A neutral missing Ni atom in Fe2NiZnN (space group P4/mmm) (30-atom simulation cell) was studied in PBEsol+DMFT, where its largest paramagnetic-state d-shell local moment at long times equals 1.714 μ_B and its instantaneous d-shell moment (maximum over sites) equals 2.288 μ_B.

Within PBEsol+DMFT, substitutional In on the vanadium site (site 3 of 3) in V5S8 (space group C2/m) (site fraction 1/10) is found to have a largest paramagnetic-state d-shell local moment at long times of 1.998 μ_B and an instantaneous d-shell moment (maximum over sites) of 2.443 μ_B.

Within PBEsol+DMFT, Ti4Fe3Rh (space group P4/mmm) is found to have a largest paramagnetic-state d-shell local moment at long times of 0.370 μ_B, an instantaneous d-shell moment (maximum over sites) of 1.724 μ_B and a quasi-particle mass in units of the bare band mass of 1.440.

Nb3S4 (space group P63/m) was studied in PBEsol+DMFT, where its largest paramagnetic-state d-shell local moment at long times equals 0.109 μ_B and its instantaneous d-shell moment (maximum over sites) equals 1.658 μ_B.

A (110) film of CoV (about 10 Å thick, with Fe for the outermost Co) was studied in PBEsol+DMFT, where its largest paramagnetic-state d-shell local moment at long times equals 0.735 μ_B, its instantaneous d-shell moment (maximum over sites) equals 2.076 μ_B and its quasi-particle mass in units of the bare band mass equals 1.939.

Substitutional Hg on the Al site in B2 FeAl (12.5% Hg-doped) was studied in PBEsol+DMFT, where its largest paramagnetic-state d-shell local moment at long times equals 0.940 μ_B and its instantaneous d-shell moment (maximum over sites) equals 1.906 μ_B.

ScTiAg4 (space group P4/mmm) was studied in PBEsol+DMFT, where its largest paramagnetic-state d-shell local moment at long times equals 0.589 μ_B, its instantaneous d-shell moment (maximum over sites) equals 1.769 μ_B and its quasi-particle mass in units of the bare band mass equals 1.611.

MnFeCo3PtNi2 (space group P2/m) was studied in PBEsol+DMFT, where its largest paramagnetic-state d-shell local moment at long times equals 3.526 μ_B and its instantaneous d-shell moment (maximum over sites) equals 3.695 μ_B.